HSE06 predicts that ordered Sn0.5Ge1.5C3 (No. 160) has a computed energy band gap of 0.00 eV.
r2SCAN gives CuAg2BaF8 (No. 82) a computed energy band gap of 0.00 eV.